First-principles data

When negative charge carriers (e⁻) in weberite-type La3TaO7 is calculated with HSE06 with spin–orbit coupling, the S at carrier concentration 1e+18 cm⁻³ and T = 600 K is -734 μV/K, the S at carrier concentration 1e+19 cm⁻³ and T = 600 K is -536 μV/K, the S at carrier concentration 1e+20 cm⁻³ and T = 600 K is -337 μV/K and the S at carrier concentration 1e+21 cm⁻³ and T = 600 K is -134 μV/K.